First-principles data

AlSb (F4̄3m, cubic), Mg_Al at the Sb core of the 30° Shockley partial dislocation, Burgers vector 1/6⟨112⟩, line along ⟨110⟩, glide plane (111), core structure: glide set, with its core atoms paired along the line, one defect per 17.5 Å of line by DFT (r2SCAN) => distance from Mg to its nearest atom (at the core, charge -1) 2.78 Å, Löwdin charge of Mg (at the core, charge -1) 1.36 e, distance of its best site from the core's centre (charge -1) 2.1 Å, excess Voronoi volume of its best site in the clean core (charge -1) 7.0 %
reaction Ru(C2H5)Cp(CO)2* → Ru(C2H5)(CO)2* + (Cp)* on Ru(0001) precovered with 1.3 (Cp) per nm², A = 1.59 nm² by optB88-vdW//rev-vdW-DF2 (remark: the same calculation in rev-vdW-DF2 missed its lab check on clean surfaces' barriers; no saddle, and the path may rise further) => energy of the proposed path's top above the adsorbed reactant 0.28 eV, energy of the proposed path's top relative to the gas-phase reactant -2.42 eV
the gas-phase protolysis RuCl4 + N2H4 → Ru(NH2NH)Cl3 + HCl by ωB97M-V//ωB97X-D3(BJ) (remark: this method missed its lab check on transition metals' reaction enthalpies; a ground state's spin is unsure) => reaction enthalpy at 298 K -63.8 kJ/mol, Gibbs energy of reaction at 100 °C and 1 bar -61.1 kJ/mol, Gibbs energy of reaction at 200 °C and 1 bar -61.1 kJ/mol, Gibbs energy of reaction at 300 °C and 1 bar -61.4 kJ/mol, Gibbs energy of reaction at 400 °C and 1 bar -62.0 kJ/mol
amorphous Si2N2O with 1.7 NH2, 3.4 OH and 3.4 NH per nm², etch step (*N)(*O)2Si(NH2) + HCl(g) → (*O)2SiCl(NH2) + *NH (HCl breaking the Si-N back bond), at the Si that starts bonded to O at 1.63, O at 1.64, N at 1.71 and N at 1.72 Å, whose 1.72 Å bond breaks, 1.18 nm² cell by rev-vdW-DF2//r2SCAN+rVV10 (remark: not checked against measurements; one patch of a glass that a learned potential made; one site of one small amorphous model; the surface is metastable, as it has a lower form) => reaction energy (from the separated reactants to the product, at the best site found) 0.02 eV
one adsorbed F atom on an Rh(110) substrate by RPBE (remark: not checked against measurements) => adsorption energy from the free atom (negative if bound) -3.616 eV
amorphous In-Zn mixed oxide with a molar In-to-Zn ratio of 5:1, O atom (neighbours Zn at 1.86 Å (which has 4 O), Zn at 2.01 Å (5 O), In at 2.12 Å (5 O), In at 2.27 Å (5 O); 2.72 Å from the defect) at an O vacancy (charge 0; the missing O was bonded to 2 In and 2 Zn; nearest metals In at 1.6 Å, Zn at 1.9 Å, In at 2.2 Å, Zn at 2.7 Å and In at 3.8 Å) by LAK on r2SCAN geometries (remark: such values missed their lab check; a learned potential made the glass; it may ionize in a larger cell) => quadrupole coupling C_Q of ¹⁷O 1.11 MHz, field-gradient asymmetry η 0.47
Ir(100) surface carrying 13.6 adsorbed sulfur atoms per nm², with no termination before adsorption, reaction H2S(g) → S(surface) + H2(g), cell area 1.18 nm² by r2SCAN+rVV10 (remark: this method missed its lab check; a rebuilt layer, which a real surface needn't reach) => mean reaction energy (from zero up to this coverage) -1.24 eV
monoclinic ZrO₂, complex of lanthanum incorporated on the zirconium sublattice and lanthanum incorporated on the zirconium sublattice, charge -1, spin 1/2, about C1 symmetry, nucleus: Zr with 7 O at 2.05 to 2.27 Å, 2.18 Å from the atom with the most spin by r2SCAN on HSE06 geometries (remark: this charge is never the stable one) => quadrupole coupling eQVzz/h of ⁹¹Zr 26.2 MHz, net spin on the atom (in its Voronoi cell) -0.014 electrons
CCCC adsorbed on Al/Ru-terminated RuAl(110) by rev-vdW-DF2 => shortest bond from adsorbate C to surface Ru 1.99 Å, shortest bond from adsorbate C to surface Al 2.11 Å, longest C-C bond length within the adsorbate 1.40 Å
initially clean SrO-terminated tetragonal SrTiO₃(001) slab with 7.4 HF per square nanometre adsorbed, removal of one surface atom as H2O(g), cell area 1.21 nm² by HSE06//r2SCAN+rVV10 (remark: not checked against measurements; a rebuilt layer, which a real surface needn't reach; an upper bound) => removal energy (at the easiest site found, with any ligands taken from the surface) 0.79 eV
clean TiN(100), surface Ti atom (bonded to 5 N, and to C of the adsorbate; 0.1 Å above the adsorbate-free surface's top heavy atom; one of 2 alike) beside the adsorbed product of the step AlMe2* → AlMe* + Me* (earlier: AlMe3 monomer dissociates at its bond to Me), areal coverage of 0.86 per square nanometer by r2SCAN on r2SCAN+rVV10 geometries (remark: the program warned about the relaxation's electronic state; the product may have lower forms) => Bader charge of Ti (ground state) 1.93 e, Bader charge of Ti (with the core hole, counting its charge) 1.55 e
Al₂O₃ (amorphous, 7.2 surface OH per nm²), Si atom (in a molecule with no bond to the surface; bonded to 3 H and N) of intact adsorbed SiH3(NiPr2), areal coverage of 0.90 per square nanometer by HSE06 ΔSCF on r2SCAN+rVV10 geometries (remark: its lab check passed, but had no case like this; one small patch, and a learned potential made the glass; the surface is metastable, as it has a lower form) => core-level Si 2p3/2 binding energy (from the vacuum level of the adsorbate-free surface, calibrated to one measured line) 106.20 eV
Ge-I, gold at a substitutional site, at the measured lattice, charge -2, spin 1/2, about Cs symmetry, nucleus: Ge with 3 Ge at 2.43 to 2.46 Å and 1 Au at 2.45 Å, with the most spin by hybrid DFT (HSE06) (remark: sensitive to the k-mesh; rough, as it's sensitive to the k-mesh; the isotropic part lacks core polarization) => isotropic ⁷³Ge hyperfine coupling a -93.9 MHz, axial ⁷³Ge hyperfine coupling b (A∥ = a + 2b) -10.1 MHz
acetylacetone (enol) adsorbed on GaN(10-10), with one F on each top Ga and one H on each top N, associative (non-dissociative) adsorption at 1.01 nm⁻² by r2SCAN+rVV10 => shortest hydrogen bond (N-H···O, from the surface's H to the acceptor) 1.91 Å, largest change in C-O bond length on adsorption 0.014 Å
Ge(SiH₃)₂(OH)-GeH₃/OH⁻ etch reaction (SiGe cluster model, Ge-Ge bond breaking, aqueous), explicit solvation by 3 further H2O, 1 mol dm⁻³ etchant, by an associative mechanism by ωB97M-V/C-PCM//B3LYP-D4 (remark: this method missed its lab check) => Gibbs energy of the second transition state relative to the separated reactants (Ge-Ge breaks, 25 °C) 55.5 kJ/mol
aminated m-HfO₂(001) (μ-NH₂: 3.8 per nm², μ-OH: 3.8 per nm²), recoil ejection of O from the surface, 1.06 nm² slab at 0 K, O launched along the outward normal from 2.63 Å below the top atom, 3 bonds to substrate Hf by r2SCAN molecular dynamics (remark: not checked against measurements; from the kinematics of one elastic head-on hit from behind, so not a sputtering threshold) => minimum He ion energy to give the threshold recoil 18.9 eV, minimum Ne ion energy to give the threshold recoil 12.2 eV, minimum Ar ion energy to give the threshold recoil 14.8 eV, minimum Kr ion energy to give the threshold recoil 22.4 eV, minimum Xe ion energy to give the threshold recoil 31.2 eV, minimum electron energy to give the threshold recoil 81.6 keV
4H-SiC (P63mc), vanadium (V, which isn't a vacancy) on Si's site next to interstitial F, in its lowest form at each charge by hybrid DFT (HSE06) (remark: not checked against measurements) => relaxation volume (charge 0) 10.2 Å³, slope of the formation energy with tensile biaxial strain in the (001) plane (charge 0) -280 meV/%, slope of the formation energy with tensile strain under uniaxial stress along [100] (charge 0, minimum over orientations) -115 meV/%, slope of the formation energy with tensile strain under uniaxial stress along [100] (charge 0, maximum over orientations) -102 meV/%
near-interface V_Si under pseudomorphic Ge on the (001) face of Si, 2.1 Å into the Si from interface 1, at a site bonded to 4 Si, Fermi level at the VBM of Ge, against Si by HISS (remark: one site in one model; the defect moves or rebonds away from this site; not checked against measurements) => formation energy (charge -1) 4.00 eV
amorphous-phase In₂O₃, In atom (bonded to 6 O; 3.49 Å from the defect) at interstitial H (charge -1; as a hydroxyl; nearest metals In at 2.6 Å, In at 2.7 Å, In at 2.9 Å, In at 3.2 Å and In at 3.2 Å) by HSE06 on r2SCAN geometries (remark: such values missed their lab check, which had only other elements; a learned potential made the glass; metals trap two of the electrons, and in HSE06 such forms are almost never as stable as charge +1; includes a lasting rearrangement of the glass) => quadrupole coupling C_Q of ¹¹⁵In 258 MHz
wurtzite AlN (P6₃mc, hexagonal), sulfur incorporated on the nitrogen sublattice, charge 0, spin 1/2, about Cs symmetry, nucleus: Al with 4 N at 1.86 to 1.90 Å, 4.99 Å from the atom with the most spin, mean of 2 alike by PBEsol on HSE06 geometries (remark: the isotropic part lacks core polarization) => isotropic ²⁷Al hyperfine coupling a 46.1 MHz, axial ²⁷Al hyperfine coupling b (A∥ = a + 2b) 1.11 MHz
amorphous Ga-Zn mixed oxide with a molar Ga-to-Zn ratio of 1:2, O atom (of a hydroxyl; neighbours Zn at 2.01 Å (which has 4 O), Zn at 2.04 Å (4 O), Zn at 2.05 Å (4 O); H at 0.969 Å; 0.97 Å from the defect) at interstitial H (charge +1; as a hydroxyl; nearest metals Zn at 2.4 Å, Zn at 2.5 Å, Zn at 2.6 Å, Zn at 3.2 Å and Zn at 3.2 Å), broadening width 1 eV, energies corrected to reproduce the experimental peak in ZnO by LAK with a full core hole on r2SCAN geometries (remark: not checked against measurements; a learned potential made the glass) => peak cross-section of the O K-edge absorption (1st of 2 peaks) 1.36 Mb, peak cross-section of the O K-edge absorption (2nd of 2 peaks) 0.54 Mb
cristobalite-like GeSe2 (I-42d), Co on Ge's site by r2SCAN+rVV10 (remark: this charge state isn't settled) => Bader charge of the Co atom (defect charge +1) 0.53 e, Bader charge of the Co atom (defect charge 0) 0.68 e, Bader charge of the Co atom (defect charge -1) 0.78 e
hydroxylated α-cristobalite SiO₂(101) (single silanols, 4.9 OH/nm²), band of the antisymmetric Hf-Cl stretch of Cl bonded to Hf (one mode per cell) at the reacting site after the step Zr-O-H* + HfCl4 → Zr-O-HfCl3* + HCl (earlier: ZrCl4 binds at O-H and loses Cl as HCl, then H2O replaces the grafted group's Cl with OH, releasing HCl (three times)), simulation cell of 1.6 nm² by rev-vdW-DF2 (remark: the product may have lower forms) => mean length of the stretching bonds 2.414 Å
vitreous HfSiO₄, reaction Si-O + HCl → Si-Cl + H-O of one molecule with one Si-O bond, product state of a bond of 1.65 Å taken as typical, attacked Si having 4 O neighbours, leaving O having 1 Si and 2 Hf neighbours at 125° and 137° from the bond by r2SCAN+rVV10 (remark: a learned potential made the glass; other bonds change too) => distance from the attacked Si to the leaving O 3.01 Å, distance from the attacked Si to the molecule's Cl 2.14 Å, distance from the molecule's Cl to the transferred H 2.54 Å, distance from the leaving O to the transferred H 0.97 Å